When a surface Ir atom (bonded to 9 Ir, and to N of the adsorbate; 1.2 Å below the adsorbate-free surface's top heavy atom) beside intact adsorbed MeNH2 on Ir(111)-(2×2) with 0.25 ML of O in fcc sites (coverage 0.98 per nm²) is calculated with RPBE ΔSCF on r2SCAN+rVV10 geometries (remark: its lab check passed, but had no case like this), the Ir 4f7/2 core-level binding energy relative to E_F (calibrated against one experimental peak) is 60.54 eV and the Ir 4f7/2 binding energy shift relative to the substrate peak is -0.27 eV.